Computed values

deprotonation of [Pd(C3H2O4)(H2O)2] to [Pd(C3H2O4)(OH)(H2O)]⁻ and H⁺ in aqueous solution, ligand, in any protonation state: malonate by PBE0-D3(BJ)/SMD//B3LYP-D4 with no outer waters and a literature proton hydration energy (remark: the same calculation in ωB97M-V/SMD missed its lab check; the method's mean absolute error on like measurements is 4.1 log units) => acid dissociation constant (pKa) at 25 °C 6.7
clean (100) surface of TiN, reaction Zr(NMe2)4 → Zr(NMe2)3* + NMe2* (dissociative adsorption), periodic surface cell, 1.16 nm² by transition-state theory on r2SCAN+rVV10 (remark: this method missed its lab check on barriers; crowded by its periodic images; its electronic state is in doubt) => log10(k/s⁻¹) from the adsorbed state at 100 °C -2.4, log10(k/s⁻¹) from the adsorbed state at 200 °C 0.8, log10(k/s⁻¹) from the adsorbed state at 300 °C 2.9, log10(k/s⁻¹) from the adsorbed state at 400 °C 4.4
3C-SiC (F-43m), Co on Si's site, neutral, 1 unpaired electron by GGA-PBEsol (remark: rough, as its spin state depends on the k-points; rough, as an atom is too loosely held to be harmonic) => on-site force constant of Co along the softest direction 17.7 eV/Å², on-site force constant of Co along the intermediate principal axis 17.8 eV/Å², on-site spring constant k_max of cobalt in the direction of greatest stiffness 17.8 eV/Å²
SiH4* + Br* → SiH3* + HBr* on Mo/Si-terminated tetragonal MoSi2(110) by optB88-vdW//rev-vdW-DF2 (remark: not checked against measurements) => reaction energy relative to isolated adsorbed species, without coadsorbate interactions 1.28 eV
monoclinic ZrO2 (P21/c), Ru on Zr's site, charge -1, spin 1/2, about C1 symmetry, nucleus: Zr with 7 O at 2.05 to 2.27 Å, 3.17 Å from the atom with the most spin by HSE => spin density integrated over the atom's Voronoi cell 0.001 electrons, spin-up minus spin-down s occupation in the atom's PAW sphere 0.002 electrons
(101)-oriented alpha-cristobalite SiO2 with 4.9 Q3 Si-OH surface sites per nm², band of the bend of OH bonded to Si (mixed with the Si-O stretch of OH bonded to Si; 2 modes per cell) at the reacting site after the step O-H* + Si(nPr)Cl3 → O-SiCl3* + C3H8, supercell cross-section 1.6 nm² by r2SCAN+rVV10 (remark: not checked against measurements; the product may have lower forms) => out-of-plane IR intensity per cell 180 km/mol
amorphous In-Ga-Zn oxide (In:Ga:Zn = 2:1:3), O atom (neighbours Ga at 1.90 Å (which has 5 O), Zn at 1.99 Å (4 O), Zn at 2.03 Å (4 O), In at 2.61 Å (6 O)), defect-free, quenched sample 1, 1 eV broadening, energy scale calibrated to ZnO's measured peak by r2SCAN with a full core hole (remark: not checked against measurements; a learned potential made the glass) => maximum cross-section σ_max of the 1st of 3 O K-edge absorption peaks 1.10 Mb, oxygen K-edge photoabsorption cross section at peak 2 of 3 0.85 Mb, absolute height of the 3rd of 3 oxygen K-edge absorption peaks 0.39 Mb
germanium-doped Ga2O3 in the α (R-3c) phase (Ge on 3.12% of Ga sites, 1.3×10²¹ Ge atoms per cm³), neutral dopants in a periodic supercell, undoped r2SCAN lattice parameters, without SOC by TASK on r2SCAN geometries (remark: the same calculation in HSE06 missed its lab check) => calculated ΔEg (undoped host, same electron density, jellium background) -0.036 eV, optical mass m_opt with the donors replaced by host atoms and jellium at the same free-electron count 0.445 m_0, bare plasma energy of the jellium-doped host at the same electron density 2.00 eV
h-boron nitride, Si_B-Be_B pair, at the measured lattice, charge -1, spin 1/2, about C1 symmetry, nucleus: B with 3 N at 1.40 to 1.47 Å, 2.54 Å from the atom with the most spin by DD-PBE0 on HSE06 geometries (remark: this charge is never the stable one) => isotropic component of the boron-11 hyperfine interaction -1.26 MHz, ¹¹B anisotropic hyperfine constant b (A∥ = a + 2b) 1.24 MHz, ¹¹B quadrupolar coupling constant CQ 3.76 MHz, spin density integrated over the atom's Voronoi cell 0.012 electrons
complex of V(N(CH3)2)3(CH3O) with HN(CH3)2 formed in the gas-phase protolysis of V(N(CH3)2)4 by CH3OH, 2S+1 = 2 by ωB97X-D3(BJ) => d(H–N) for the bond formed by the reaction 1.01 angstrom, MBO of the H–N bond that forms in the reaction 0.94
amorphous In-Ga oxide (In:Ga = 1:2), O atom (bonded to 2 In and 2 Ga; 2.71 Å from the defect) at interstitial H (charge +1; as a hydroxyl; nearest metals Ga at 2.4 Å, Ga at 2.4 Å, Ga at 3.0 Å, Ga at 3.1 Å and In at 3.4 Å) by LAK on r2SCAN geometries (remark: such values missed their lab check; a learned potential made the glass) => ¹⁷O quadrupolar coupling constant C_Q -1.89 MHz
a-InGaZnO (In:Ga:Zn = 3:2:1), O atom (bonded to 2 In and 1 Ga; 1.63 Å from the defect) at interstitial H (charge +1; as a hydroxyl; nearest metals In at 2.6 Å, In at 2.6 Å, Ga at 2.6 Å, Ga at 2.7 Å and In at 3.0 Å) by r²SCAN (remark: not checked against measurements; a learned potential made the glass; without the cell's charged background, about 0.2 eV higher per unit of positive charge; with the core hole its sign may differ) => initial-state O 1s core-level shift (CLS) from the mean O binding energy in the defect-free film 0.12 eV, initial-state ΔBE(O 1s) vs. the same atom without the defect 0.45 eV